Simulation summary

a-SnO2-In2O3 (molar ratio 77.3:22.7) by r²SCAN+rVV10 (remark: a learned potential made the glass) → mean Born charge (In) 3.38 e, mean Born charge (O) -2.11 e, mean Born charge (Sn) 4.07 e
a-Hf0.9Al0.05Si0.05O0.79N0.79 by r²SCAN+rVV10 (remark: a learned potential made the glass) → mean Born charge (Al) 3.01 e, mean Born charge (Hf) 4.84 e, mean Born charge (N) -3.27 e, mean Born charge (O) -2.68 e, mean Born charge (Si) 3.41 e
a-H19N16Si65 (density 2.004 g/cm³) by r²SCAN (remark: a learned potential made the glass) → static dielectric constant 10.366
amorphous Si57Ge20Y13B10 oxide by r²SCAN (remark: a learned potential made the glass) → static dielectric constant 5.571
Zr55Al27Ni18 metallic glass (at.%) by r²SCAN (remark: a learned potential made the glass; this method failed its lab check) → total thermal conductivity (100 K) 1.73 W/(m K), total thermal conductivity (150 K) 2.44 W/(m K), total thermal conductivity (200 K) 3.12 W/(m K), total thermal conductivity (250 K) 3.79 W/(m K), total thermal conductivity (400 K) 5.82 W/(m K), total thermal conductivity (500 K) 7.19 W/(m K)
amorphous Mo63Si37 by r²SCAN (remark: a learned potential made the glass) → harmonic heat capacity (100 K) 0.172 J/(g K), harmonic heat capacity (150 K) 0.238 J/(g K), harmonic heat capacity (200 K) 0.276 J/(g K), harmonic heat capacity (250 K) 0.299 J/(g K), harmonic heat capacity (300 K) 0.313 J/(g K), harmonic heat capacity (400 K) 0.329 J/(g K)
Co50Nb20Ni15Si15 metallic glass (at.%) by r²SCAN (remark: a learned potential made the glass; some cells are partly ordered) → harmonic heat capacity (100 K) 0.215 J/(g K), harmonic heat capacity (150 K) 0.292 J/(g K), harmonic heat capacity (200 K) 0.334 J/(g K), harmonic heat capacity (250 K) 0.357 J/(g K), harmonic heat capacity (300 K) 0.371 J/(g K), harmonic heat capacity (400 K) 0.387 J/(g K)
Ni58Zr35Si7 metallic glass (at.%) by r²SCAN (remark: a learned potential made the glass) → harmonic heat capacity (500 K) 0.358 J/(g K), harmonic heat capacity (600 K) 0.360 J/(g K)
amorphous As45S55 by r²SCAN+rVV10 (remark: a learned potential made the glass; this method failed its lab check; its conductivities tend to be low) → Allen-Feldman thermal conductivity (100 K) 0.148 W/(m K), Allen-Feldman thermal conductivity (150 K) 0.165 W/(m K), Allen-Feldman thermal conductivity (200 K) 0.174 W/(m K), Allen-Feldman thermal conductivity (250 K) 0.179 W/(m K), Allen-Feldman thermal conductivity (400 K) 0.185 W/(m K), Allen-Feldman thermal conductivity (500 K) 0.187 W/(m K)
a-TiO2–Nb2O5–Bi2O3 (85.1 mol% TiO2, 11.5 mol% Nb2O5, 3.4 mol% Bi2O3) by r²SCAN+rVV10 (remark: a learned potential made the glass; this method failed its lab check; its conductivities tend to be low) → Allen-Feldman thermal conductivity at 300 K 1.03 W/(m K), thermal diffusivity at 300 K 0.414 mm²/s
a-Al2O3–Sc2O3 (92 mol% Al2O3, 8 mol% Sc2O3) by r²SCAN+rVV10 (remark: a learned potential made the glass) → harmonic heat capacity (500 K) 0.993 J/(g K), harmonic heat capacity (600 K) 1.05 J/(g K)
a-Ta2O5–SiO2–HfO2 (38.9 mol% Ta2O5, 40.3 mol% SiO2, 20.8 mol% HfO2) by r²SCAN+rVV10 (remark: a learned potential made the glass) → density 6.193 g/cm³, Young's modulus 87.570 GPa, mean coordination of the cations 5.142, mean bond length 1.896 Å, formation energy -3.094 eV/atom
a-B21H27N16Si36 (density 2.011 g/cm³) by r²SCAN+rVV10 (remark: a learned potential made the glass; this method failed its lab check; its conductivities tend to be low) → Allen-Feldman thermal conductivity at 300 K 0.626 W/(m K), thermal diffusivity at 300 K 0.345 mm²/s
amorphous Si89La11 oxide by r²SCAN+rVV10 (remark: a learned potential made the glass; this method failed its lab check; its conductivities tend to be low) → Allen-Feldman thermal conductivity (600 K) 1.04 W/(m K)
a-Ge39Te61 (at.%) by r²SCAN+rVV10 (remark: a learned potential made the glass; this method failed its lab check; its conductivities tend to be low) → Allen-Feldman thermal conductivity (600 K) 0.156 W/(m K)
a-Ge50Te15S35 (at.%) by r²SCAN+rVV10 (remark: a learned potential made the glass) → electronic dielectric constant 12.9, static dielectric constant 27.7